1. LiSrP in P6$_3$/mmc, neutral V$_{\mathrm{Sr}}$ center, 24-atom cell, from the pure elements: MACE-MPA-0 (machine-learned potential) E$_{form}$ 3.27 eV
2. MgSc$_3$Pd$_{12}$ in P4/mmm, neutral V$_{\mathrm{Pd}}$ center (site 2 of 5), 32-atom cell, from the pure elements: PET-OMat-S (machine-learned potential) E$_{form}$ 1.39 eV
3. Sc$_3$AsS$_2$ in Immm, neutral S$_{\mathrm{i}}$ center, 30-atom cell, from the pure elements: LDA (remark: doubtful: it includes the strain energy of another functional's geometry) E$_{form}$ 1.34 eV
4. Hf$_4$SiN$_3$ in P6$_3$/mmc, neutral V$_{\mathrm{Hf}}$ center (6-fold site), 48-atom cell, from the pure elements: PBEsol (remark: doubtful) E$_{form}$ 2.39 eV
5. TiPtS4 in P-3m1, neutral Ti-on-Pt antisite, 36-atom cell, from the pure elements: r2SCAN+D3(BJ) E$_{form}$ -2.65 eV
6. W8Mo in I4/mmm, neutral Mo-on-W antisite (next to 2 Mo and 6 W), 27-atom cell, W-rich: r2SCAN E$_{form}$ 0.01 eV
7. Ba3PdSn3 in P-1, neutral H interstitial, 28-atom cell, from the pure elements: vdW-DF2 (remark: doubtful: it includes the strain energy of another functional's geometry) E$_{form}$ -0.38 eV
8. Hf$_3$Sn$_2$Se$_5$Te$_5$ in P1, neutral V$_{\mathrm{Te}}$ center (site 3 of 5), 30-atom cell, from the pure elements: optB88-vdW (remark: doubtful: it includes the strain energy of another functional's geometry) E$_{form}$ 1.97 eV